Simulation summary

| Formula | Case | Method | Remark | Transition level above valence band of amorphous InGa3Zn2O8 (-1/-2) [eV] |
|---|---|---|---|---|
| O interstitial near the amorphous HfO2/amorphous InGa3Zn2O8 interface | 1.0 Å from interface 2 inside amorphous InGa3Zn2O8, coordinated by 1 Hf + 1 In + 2 O in the +2 charge state and by 2 Hf + 1 In in the -2 state | TASK | one site in one model; a metastable level in HSE06; the glass itself may hold the carrier; the defect moves or rebonds away from this site; not converged with the cell's size; the same calculation in HSE06 missed its lab check | 0.62 |